Formula  Space group  System  Functional  Remark  Result
YPd4Sb2  P42/mnm  neutral Pd vacancy, 28-atom cell  r2SCAN  -  density of states within about 0.4 eV of the Fermi energy 0.498 states/eV per atom
Al4 As3 Ga3 P4  R3m, No. 160  Te_P defect (site 2 of 4), 1 out of 12  SevenNet-0 (machine-learned potential)  -  ΔE_sub 0.3 eV
Al2 Ga1 In1 Sb4  P-42m, No. 111  -  PBEsol  -  density of states within about 0.4 eV of the Fermi energy 0.403 states/eV per atom
SrCo2GeN  Cmcm  (100) surface, 3.9 Å film  vdW-DF3-opt2  doubtful: it includes the strain energy of another functional's geometry  surface energy 1.5 J/m2
Ge1 La1 Se1 Y1  R3m, No. 160  P_Ge defect, 1 out of 7  PBEsol  -  ΔE_sub -1.9 eV
S5 Te3 V2 W2  Pm, No. 6  -  rev-vdW-DF2  -  enthalpy of formation -0.7 eV/atom
Ni3 Pd2(10-11) slab  R-3m, No. 166  thickness t = 6.8 Å  r2SCAN  -  density of states within about 0.2 eV of the Fermi energy 1.000 states/eV per atom; spin polarization near EF -58.32 %; largest on-site spin moment 0.976 Bohr magnetons
O5 Ru1 W1  Pmma, No. 51  N_O defect (next to 2 Ru), 1 out of 20  r2SCAN  -  lattice parameter along the a axis 6.909 angstrom; unit cell dimension b 3.729 angstrom; unit cell dimension c 6.199 angstrom; average bond length at the dopant site (2 nearest neighbors) 1.794 angstrom; change in average atomic volume 0.333 %
Al1 Nb3 Ru4(110) slab  P4/mmm, No. 123  thickness t = 10.8 Å  BEEF-vdW  doubtful: it includes the strain energy of another functional's geometry  surface energy 2.2 J/m2
Co5 Ni1(10-10) slab  P-62m, No. 189  thickness t = 11.1 Å  BEEF-vdW  -  calculated Eg 0.0 eV
Co1 Fe1 Hf1 Si2  I-4m2, No. 119  -  PBEsol  without LO-TO splitting  maximum zone-center phonon frequency (no LO-TO splitting) 516 cm^-1
Cu1 In1 Sc1  P63/mmc, No. 194  Y_Sc defect, 1 out of 12  HSE06  -  density of states within about 0.4 eV of the Fermi energy 0.508 states/eV per atom